{"compound": "diamond (C)", "system": "point defect Fe_i, 1 × 10²⁰ cm⁻³ defects in the -1 charge state, 1 unpaired electron each, excluding scattering by free carriers", "method": "PBEsol (partly with r²SCAN force constants) + T-matrix and Boltzmann transport", "remark": "the same calculation in r2SCAN missed its lab check on dopants that give free carriers; leaves out scattering by the defect's spin or reorientation; rough, as its spin state depends on the k-points; sensitive to a small gap between the defect's levels", "κL (300 K, massless defect, IFC perturbation only) [W/(m·K)]": 341}